DFT results

compound; symmetry; system; expt.; theory; remark; result
SrAlGaGe₂; #119; -; -; r2SCAN meta-GGA; doubtful: it relaxed to a cell whose proportions differ from the given one's by over 8%; heat of formation -0.35 eV atom⁻¹
SiGe; Amm2; +3% shear strain between [100] and [001]; Si0.5Ge0.5 (alloy, amorphous): optical gap = 1.45 eV (film, hydrogenated a-Si,Ge:H, about 50 at.% Ge, glow discharge, Tauc plot); revTPSS; -; calculated energy gap 0.20 eV
niobium(IV) sulfide; #166; (0001)-plane biaxial strain: -0.5%; -; r2SCAN meta-GGA; -; "N(E) within ~0.2 eV of E_F 0.596 states/eV per atom; mean Fermi speed 4.471 10⁵ m/s"
Nb4InC2S; P-6m2; -; -; r2SCAN-L; -; N(E) within ~0.2 eV of E_F 0.409 states/eV per atom